ωB97X-D3(BJ) run on gaseous CHF2CN, name: difluoroacetonitrile finished: bond length r(C-F) = 1.351 Å, bond length r(C-H) = 1.093 Å, distance between the C atoms = 1.484 Å, bond length r(C-N) = 1.146 Å